First-principles data

| Crystal | Space group | System | Functional | Conduction band minimum below the vacuum level [eV] |
|---|---|---|---|---|
| ScAuSnS₂Se(010) surface | Cmcm, orthorhombic | 21.0-Å-thick slab | r²SCAN+SOC | 3.97 |
| Eu₂CN₂Cl₂(100) surface | C2/m, monoclinic | 9.4-Å-thick slab | PBEsol+SOC | 1.61 |
| InAl₃P₂As₂(112̄0) surface | R3m, rhombohedral | 4.0-Å-thick slab | r2SCAN meta-GGA | 3.59 |
| GeSi3 | I-42d | (110) surface, 11.6 Å film, hydrogen-capped | DFT-LDA | 3.80 |